Calculated properties

orthorhombic AgCd2InS4 (Pmn2_1, #31)
functional: TPSS
computed VBM–CBM gap: 0.97 eV

Mo (Im-3m)
functional: DFT-PBEsol
elastic constant C44: 105.5 GPa
observed: C44 = 110 GPa (bcc)

monoclinic KNO2 (Cm, #8)
functional: PBE0@PBE
computed lowest direct band-gap energy E_dir: 5.394 eV

cubic Hf4C3N (Pm-3m, #221)
functional: DFT-r2SCAN
average volume per atom: 12.3 A^3/atom

tetragonal Mg2CdPCl3 (P4/mmm, #123)
functional: DFT-PBE
ΔHf: -1.13 eV atom⁻¹

tetragonal ordered ZrGe0.5Si0.5O4 (I-4, #82)
functional: DFT (LDA)
a: 4.768 angstrom
unit-cell parameter c: 10.38 angstrom
density ρ: 5.786 g/cm^3
mean NN distance: 1.784 angstrom

orthorhombic YAl2InN4 (Pmm2, #25)
functional: DFT-PBE
average volume per atom: 11.3 A^3/atom

tetragonal Ce2Ni2In (P4/mbm, #127)
functional: DFT-PBE
density of states within about 0.2 eV of the Fermi energy: 1.640 states/eV per atom